Relaxed structures from a DFT study of N on O's site near the interface of amorphous Al2O3 on amorphous InGaZn4O7

They can include metastable forms and reference structures, such as a clean host or a free molecule. Learned potentials proposed many of the starting structures, and made any amorphous part.

A periodic cell (Al104Ga22In22NO309Zn88, charge +1), relaxed in HSE06:
546
Lattice="11 11 0 -11 11 0 0 0 25.5228" pbc="T T T"
Zn 3.584 4.375 0.046
Al 3.625 12.349 0.045
Al -7.368 12.35 0.017
Zn 3.561 15.379 0.049
Zn 0.565 1.366 0.166
O -2.415 7.789 0.184
Zn 0.565 12.325 0.214
O -5.472 14.874 0.161
O 5.502 14.867 0.18
O -2.439 18.766 0.174
Al -0.294 4.604 0.318
Zn 2.305 6.927 0.272
Al -0.301 15.578 0.331
Zn -0.453 7.924 0.435
Zn 5.093 8.644 0.372
Zn -5.901 8.654 0.355
Zn 2.251 17.974 0.36
Zn -0.482 18.897 0.429
Ga -4.337 11.515 0.483
Ga 6.644 11.511 0.512
O -3.979 9.748 0.561
O 7.007 9.741 0.58
In -3.403 5.855 0.678
In -3.416 16.834 0.656
O -7.791 8.849 0.771
O 3.197 8.816 0.753
O 3.006 5.615 1.422
O -4.982 7.225 1.419
O 6.015 7.212 1.418
Zn -2.363 13.296 1.423
Zn 8.607 13.35 1.398
O 3.009 16.619 1.428
O -7.042 12.883 1.671
O 3.955 12.88 1.699
O -0.574 1.588 1.798
O -0.555 12.56 1.853
O -3.248 4.018 2.082
O -0.121 4.498 2.097
O 0.832 7.628 2.094
In -3.261 8.48 2.112
In 7.738 8.458 2.12
O -4.125 12.365 2.095
O 6.867 12.398 2.11
O -3.217 14.98 2.055
O -0.122 15.486 2.113
O 0.874 18.609 2.094
In -5.267 14.207 2.259
In 5.698 14.225 2.287
Zn -6.527 6.539 2.378
Zn 4.462 6.544 2.374
Zn 1.352 5.743 2.538
O -2.352 17.589 2.538
O -2.331 6.621 2.57
Zn -8.625 8.912 2.605
Zn 2.338 8.903 2.584
Zn 1.371 16.707 2.566
Zn 10.666 10.923 2.745
Zn -0.28 10.908 2.84
O -1.491 9.386 2.976
O -9.341 10.709 3.005
O 1.686 10.696 3.046
Ga -7.958 11.991 3.012
O -1.469 20.361 2.958
Zn 0.317 2.833 3.141
Ga 3.053 11.976 3.051
Zn 0.348 13.815 3.166
O 4.889 4.896 3.301
O 4.876 15.915 3.351
Zn -0.541 7.698 3.538
Zn -0.49 18.716 3.536
O -7.209 7.921 3.631
O 3.786 7.937 3.606
In -2.061 15.838 3.629
In -2.104 4.868 3.676
O -4.077 9.552 3.672
O 6.961 9.595 3.656
O 2.169 2.472 3.775
O -6.624 11.03 3.813
O 4.43 11.03 3.814
Zn -4.705 11.627 3.821
Zn 6.336 11.665 3.848
O 2.19 13.473 3.802
O -5.466 13.539 4.347
O 1.941 5.486 4.423
Zn 5.237 9.017 4.425
O 5.495 13.565 4.402
O 1.95 16.494 4.446
Zn -5.75 8.95 4.497
In 3.428 3.9 4.595
Ga -2.376 9.997 4.616
Ga 8.645 10.023 4.612
O -0.817 3.432 4.678
O 10.253 11.2 4.75
O -0.782 14.437 4.689
In 3.43 14.892 4.674
Zn 5.76 5.76 4.832
O 0.911 8.387 4.844
O -0.732 11.149 4.821
Zn -5.294 5.804 4.89
O 0.948 19.438 4.858
Zn -9.956 10.404 5.044
O -1.05 17.356 5.011
O -1.071 6.329 5.066
Zn 2.599 7.329 5.061
Zn 2.616 18.322 5.098
Zn 1.035 10.329 5.232
O -3.465 5.086 5.308
O -3.358 11.42 5.343
O -3.423 16.029 5.271
O 7.66 11.437 5.376
O 6.374 7.407 5.556
In 0.368 4.88 5.729
O -4.701 7.416 5.709
Zn -6.775 11.561 5.674
Zn 4.296 11.604 5.673
In 0.379 15.874 5.737
O -2.094 8.638 5.833
O -2.058 19.674 5.838
Zn 9.379 12.607 5.902
Ga -2.852 17.881 5.898
Ga -2.918 6.892 6.019
Zn -1.593 12.52 5.951
O 4.632 4.66 6.057
O 4.608 15.708 6.14
O -6.073 9.775 6.228
O 4.984 9.782 6.21
O -8.636 11.28 6.157
O 2.452 11.305 6.152
In -4.561 14.247 6.154
In 6.406 14.316 6.215
In -0.25 8.002 6.593
In -0.21 19.01 6.588
O 1.774 3.627 6.663
O 1.811 14.617 6.656
O 3.274 7.705 6.826
Zn -4.448 10.816 6.849
Zn 6.583 10.828 6.905
O 3.238 18.708 6.879
Zn 1.469 1.703 7
O -5.657 12.492 7
O 5.384 12.507 7.034
Zn 1.504 12.699 6.974
O -2.82 13.464 7.131
O 8.164 13.552 7.132
Zn 5.367 8.136 7.212
Zn -8.169 9.631 7.326
Zn 2.935 9.632 7.339
O 0.522 6.22 7.428
Zn -5.685 8.182 7.366
O 0.856 9.515 7.404
O 0.553 17.206 7.404
O -0.352 1.516 7.546
O -0.291 12.467 7.589
O 0.812 20.422 7.62
O -2.305 17.878 7.726
Zn 4.653 5.137 7.941
O -2.372 6.945 7.851
Zn 4.662 16.26 8.042
Zn 2.307 6.833 8.22
O -4.778 15.044 8.173
O 6.217 15.148 8.23
Zn 2.299 17.834 8.293
O -4.326 9.634 8.358
O 6.691 9.609 8.399
Zn -1.321 2.925 8.532
Ga 1.934 3.873 8.513
O 5.585 6.751 8.533
Zn -1.276 13.875 8.518
Ga 1.971 14.847 8.515
Zn 0.146 10.823 8.61
Zn 4.236 12.23 8.573
Zn -6.795 12.269 8.551
Zn -0.045 21.864 8.551
O -5.533 6.891 8.823
Zn -4 13.391 8.769
Zn 6.99 13.464 8.799
Zn -3.715 16.624 8.815
Zn -0.844 5.806 8.928
O 3.831 10.346 8.944
O -7.212 10.372 8.912
O 2.537 13.124 8.886
O -8.481 13.156 8.887
Zn -0.774 16.756 8.918
Zn -3.799 5.7 9.024
O 3.096 5.138 9.11
In 8.276 8.503 9.076
O 3.072 16.13 9.162
In -2.84 8.556 9.292
O 0.359 15.011 9.348
O -2.219 15.464 9.311
O 0.345 4.05 9.377
O -2.255 4.516 9.393
O -1.422 10.086 9.567
O 9.411 10.148 9.618
O 2.352 7.735 9.861
O -5.312 12.421 9.917
O 5.689 12.477 9.909
Zn -5.357 10.31 9.972
O 2.461 18.666 9.983
Zn 5.648 10.242 10.053
O -2.442 13.041 10.084
O 8.562 13.072 10.066
O -9.968 11.044 10.177
O -0.513 18.156 10.223
O -0.537 7.095 10.345
O 1.128 10.946 10.316
Zn 5.52 7.252 10.398
O -3.471 18.098 10.393
In -8.366 9.666 10.535
O -3.558 7.08 10.586
Ga -2.433 11.302 10.596
In 2.833 9.604 10.687
Zn -5.587 7.435 10.78
Ga 8.503 11.393 10.776
O -3.65 10.023 11.021
In -8.917 12.708 10.963
In 2.182 12.673 10.953
Ga -2.566 3.691 11.124
Ga 1.119 7.241 11.09
Ga -2.549 14.737 11.075
Ga 1.091 18.215 11.111
Zn 3.476 5.081 11.204
O 4.749 8.82 11.229
Zn 0.355 4.462 11.315
O 7.091 10.455 11.341
O -4.349 14.983 11.328
Zn 0.356 15.338 11.312
Zn 3.433 16.127 11.309
Zn -0.325 20.913 11.267
O -6.344 9.187 11.393
Zn -0.272 9.844 11.36
Ga -5.544 13.549 11.362
Ga 5.407 13.517 11.377
O 6.615 14.934 11.381
O -7.306 14.149 11.476
O 3.694 14.192 11.51
Zn -2.001 17.97 11.678
Zn -2.014 6.952 11.786
O 3.516 11.309 11.79
O -1.399 16.011 11.794
O -1.415 4.94 11.909
O 4.935 6.121 11.964
O -7.927 11.237 11.999
O 0.65 13.562 12.028
O 1.114 19.829 11.974
O 0.663 2.714 12.108
O 1.732 5.741 12.069
O 1.222 8.791 12.066
O 9.734 11.366 12.137
O 1.598 16.672 12.056
O -6.133 6.138 12.178
O -1.462 11.266 12.174
O -1.697 19.677 12.57
O -1.522 8.64 12.672
Al -6.633 10.356 12.72
Zn -4.439 5.352 12.767
Zn -4.537 16.307 12.816
O -2.521 2.602 12.873
Zn -3.062 9.825 12.939
O -5.229 11.37 12.856
Ga -0.787 12.779 12.936
Ga -0.812 1.885 13.045
Zn 4.754 7.861 12.965
Zn 7.674 9.626 12.979
O -2.298 13.844 12.97
O 5.623 12.688 13.127
N -5.223 12.77 13.1
Al 4.132 11.549 13.392
Zn -0.065 19.668 13.598
O -2.954 6.275 13.675
Zn 0.077 8.525 13.739
O -3.005 17.195 13.675
Zn -1.371 16.175 13.76
Zn -1.304 5.309 13.856
O 3.056 7.511 13.904
Al 2.099 6.022 14.018
Zn -6.612 13.975 13.966
Zn 4.331 14.251 14.015
O 2.684 18.295 14.014
Zn 1.354 2.952 14.098
Zn -6.455 6.837 14.061
O 6.352 8.328 14.119
Ga -3.731 13.463 14.087
Ga 7.129 13.451 14.102
Al 1.608 16.814 14.055
O 2.75 4.302 14.169
O 3.176 12.676 14.238
Zn 1.546 13.696 14.206
O 0.029 17.816 14.168
O 0.38 1.252 14.28
O 0.33 6.611 14.316
O -4.91 8.033 14.306
O 4.251 10.007 14.307
O 6.229 15.107 14.348
O 2.87 15.498 14.258
O -6.916 9.73 14.355
O 0.112 12.31 14.399
O -4.743 15.033 14.419
O 0.159 15.232 14.361
O -0.524 3.711 14.461
O 7.18 10.661 14.587
O -3.723 10.284 14.701
O 1.265 9.684 14.795
O 1.145 20.598 14.828
Al -8.309 8.769 14.944
Al 2.874 8.954 14.913
Al -3.448 7.321 15.049
Al -3.367 18.372 14.964
Al -5.314 9.597 15.267
Al 5.786 9.766 15.268
Al -10.632 11.034 15.491
Al 0.379 11.045 15.533
O -2.959 12.768 15.668
O 7.761 12.917 15.759
O -7.011 13.654 15.797
O -1.886 18.956 15.813
O -2 7.854 15.898
O 9.689 10.534 15.906
O 2.016 5.921 16.015
O -1.223 10.404 15.99
Al -2.873 11.031 16.004
Al 8.075 11.219 15.961
Al -4.85 15.851 16.02
O 1.42 16.785 16.011
O 4.41 16.804 15.958
Al -0.098 17.945 15.951
Al 2.999 4.177 16.118
O 4.468 5.322 16.093
Al 0.369 6.597 16.134
Al 3.095 15.435 16.126
Al 5.982 15.731 16.092
Al -0.323 3.735 16.183
O 1.736 14.228 16.244
O 4.673 14.296 16.188
Al 0.229 15.296 16.165
O -4.128 17.45 16.247
O 1.391 3.218 16.273
O -4.044 6.287 16.349
O 3.251 8.478 16.534
O -5.719 11.042 16.522
O -0.853 5.41 16.638
O -7.914 8.275 16.599
O 5.361 11.172 16.562
O -1.03 16.614 16.571
O 6.434 8.931 16.713
O -4.771 8.79 16.768
O -3.42 15.128 16.879
O -3.571 4.103 17.038
O 0.426 8.132 17.032
Al -1.172 8.922 16.959
O -10.121 11.502 17.018
O 0.95 11.571 17.024
Al -6.316 12.637 17.038
Al -1.263 20.125 16.985
Al 4.877 12.794 17.121
O -0.787 14.181 17.114
O 0.293 19.276 17.096
Al -2.514 13.634 17.182
O -1.184 2.777 17.292
Al 3.517 6.232 17.419
Al -2.491 5.411 17.537
Al 1.684 13.008 17.503
Al 3.588 17.564 17.481
Al 1.556 1.953 17.556
Al 7.959 13.48 17.579
Al -2.415 16.395 17.605
O -3.291 10.874 17.722
O 7.761 11.075 17.731
Al 6.408 7.475 17.818
Al 2.034 8.608 17.793
O 3.074 4.524 17.937
Al -4.528 7.457 17.904
O 3.337 12.515 17.941
O 3.142 15.816 17.892
Al 1.87 19.617 17.88
Al -4.951 10.183 17.969
Al 6.11 10.262 17.995
O -7.807 12.458 17.997
O -5.125 13.495 17.989
O 6.176 13.316 18.238
O 5.023 6.509 18.404
O -5.926 6.544 18.491
O 2.457 7.11 18.565
O -3.265 17.566 18.606
O -3.179 6.614 18.661
O -1.44 9.389 18.651
O 9.467 9.473 18.697
O -1.956 12.839 18.712
O 2.444 18.195 18.68
O 2.256 10 18.811
O -8.812 10.008 18.862
O 1.218 13.981 18.9
O 1.035 2.891 18.953
Al -0.649 14.129 19.032
O -1.812 4.58 19.087
O 5.973 8.807 19.068
Al -2.014 11.104 19.141
O -1.815 15.547 19.113
Al -0.832 3.07 19.153
O -4.966 8.813 19.159
Al 3.358 11.309 19.233
O 8.751 12.92 19.192
O -5.918 11.111 19.285
O 5.116 11.115 19.344
Al 8.949 11.167 19.299
Al -7.686 11.293 19.285
Al 2.464 4.088 19.516
Al 2.578 15.227 19.458
Al -5.357 14.091 19.579
Al 5.776 14.092 19.747
O 1.141 5.272 20.042
O -4.572 15.651 20.028
O -4.512 4.679 20.081
Al -5.768 5.912 20.14
Al 5.198 5.914 20.071
O 0.775 8.384 20.128
Al -0.953 8.466 20.06
O 3.98 14.143 20.09
O 1.172 16.282 20.073
Al -1.011 19.492 20.065
Al -2.765 5.607 20.18
O -0.298 11.232 20.232
O -7.114 14.067 20.152
Al -2.84 16.584 20.176
O 0.717 19.394 20.159
Al 2.059 6.921 20.3
O 10.675 11.268 20.293
Al 1.202 10.123 20.387
Al 2.041 17.957 20.372
O -1.558 6.938 20.505
Al -9.835 10.13 20.46
O -3.182 10.906 20.501
O -1.692 17.986 20.46
O 3.577 5.571 20.627
Al -5.934 8.628 20.618
Al 5.058 8.632 20.575
O 7.75 10.791 20.578
O 3.593 16.584 20.654
Al -4.865 11.342 20.784
O -8.55 11.379 20.817
O 2.464 11.399 20.761
O 3.329 8.317 20.948
Al 6.106 11.343 20.899
O -0.41 13.999 20.869
O -0.488 3.059 20.99
O -7.667 8.333 21.009
O -5.067 13.066 21.025
O -5.131 7.146 21.241
O 5.871 7.14 21.178
O 5.9 13.066 21.17
Al 0.537 4.419 21.435
Al 0.616 15.323 21.413
O -1.508 9.177 21.603
O -5.656 10.009 21.644
Al -0.218 12.407 21.628
O -1.478 20.177 21.648
Al -0.249 1.45 21.694
O 5.305 9.967 21.673
Al -6.639 13.601 21.831
Al 4.239 13.651 21.846
O 2.131 3.812 22.05
O -2.654 5.562 22.039
O -2.624 16.531 22.03
O 1.834 6.631 22.116
O 2.233 14.741 22.051
Al -1.959 7.308 22.195
Al -2.562 10.524 22.179
Al 8.416 10.482 22.241
O 1.853 17.627 22.155
Al -1.976 18.287 22.188
O 0.949 10.077 22.334
O -10.048 10.058 22.382
Al 3.28 5.324 22.493
O 9.241 12.125 22.541
O -1.726 12.153 22.501
Al 3.301 16.331 22.532
Al -8.632 11.315 22.596
Al 2.361 11.315 22.554
Al 2.977 8.063 22.715
Al -8.002 8.067 22.773
O -7 12.14 22.758
O 3.962 12.148 22.754
O -6.27 15.062 22.809
O 4.728 15.087 22.83
O 1.09 1.614 22.936
O 1.085 12.615 22.905
O -0.195 15.773 22.941
O -0.245 4.877 22.968
O -3.346 7.913 23.044
O 7.634 7.924 23.012
O -4.127 11.347 22.97
O 6.84 11.322 22.995
O 4.214 6.826 23.142
Al -5.005 7.208 23.12
Al 5.977 7.21 23.082
O -6.776 6.821 23.198
O -0.556 7.527 23.273
Al -2.027 15.57 23.341
O -0.56 18.471 23.265
Al -2.063 4.609 23.358
Al -0.368 9.328 23.368
Al -5.898 10.586 23.364
Al 5.068 10.562 23.39
O -3.43 14.372 23.401
O 7.558 14.385 23.417
Al -0.379 20.29 23.379
O -7.724 9.85 23.488
O 3.26 9.849 23.468
Al -3.057 12.658 23.547
Al 0.812 6.378 23.634
Al 7.898 12.664 23.55
Al 0.827 17.343 23.654
Al 1.664 3.277 23.755
Al 1.648 14.25 23.771
O 8.969 9.934 23.897
O -2.021 9.969 23.855
Al -4.947 15.21 24
Al 6.043 15.211 24.028
O 2.303 5.111 24.095
O -5.229 8.884 24.078
O 5.762 8.865 24.093
O 2.275 16.08 24.092
O 1.936 7.883 24.182
O -4.468 16.874 24.216
O 1.941 18.87 24.221
O -4.453 5.869 24.251
Al -3.27 8.909 24.546
Al 7.696 8.888 24.555
O -7.974 13.736 24.741
O 3.016 13.727 24.759
Al -8.879 9.575 25
Al 2.128 9.573 24.989
O 0.401 3.186 25.066
O -1.92 4.751 25.14
O 0.31 9.56 25.07
O -5.931 11.426 25.066
O 5.05 11.412 25.084
O 0.394 14.147 25.097
O -1.911 15.747 25.116
O 0.301 20.527 25.089
O -2.947 12.473 25.27
O 8.012 12.481 25.274
O 0.365 6.171 25.409
O 0.353 17.148 25.419
O -8.82 11.328 25.486
O 2.189 11.314 25.519
